DFT results

Ir2YSi2 (space group I4/mmm), structure optimized with r2SCAN by LAK + Boltzmann transport with a constant mean free path (remark: the same calculation in r2SCAN missed its lab check) -> normal Hall coefficient at 295 K (low field along a, negative for n-type conduction) 4.07 ×10⁻¹⁰ m³/C, low-field ordinary RH (295 K, H ∥ c) 2.35 ×10⁻¹⁰ m³/C, ordinary ⟨RH⟩ (295 K, B → 0, orientation average) 3.50 ×10⁻¹⁰ m³/C
gas-phase reaction GaCl2(OH) → GaCl2 + OH by r²SCAN-D4//PBE0-D3(BJ) (remark: not checked against measurements) -> BDE_298 400.2 kJ/mol